(11-1)-oriented monoclinic Pt3Si surface by DFT-r2SCAN -> workfunction 5.31 eV
hexagonal CrNi6Sn (P-6m2, hexagonal) by DFT-r2SCAN -> maximum atomic magnetic moment μ_max 2.88 μ_B, magnetic polarization J 0.09 T, spin polarization ratio at the Fermi energy (absolute value) 29 %, energy of the lowest non-ferromagnetic order relative to the ferromagnetic state -21 meV per magnetic atom
monoclinic YScSi2O7 (C2, monoclinic) by DFT-r2SCAN -> mean atomic volume 12.2 Å3/atom
orthorhombic CrGeO4 (Cmmm, orthorhombic) by r2SCAN+U -> mean atomic volume 9.5 Å3/atom
CoPdGe2 (Pmc21) by DFT-r2SCAN -> minimum site-exchange energy of two unlike atoms 0.48 eV
monoclinic Ni7SnB16O32 (C2, monoclinic) by r2SCAN+U -> mean atomic volume 8.0 Å3/atom
hexagonal ScZr3 (P63/mmc, hexagonal) by DFT-r2SCAN -> mean atomic volume 23.6 Å3/atom
tetragonal HgIn2SnP4 (I-42m, tetragonal) by HSE06+D3 -> net magnetic moment μ 0.00 μB per atom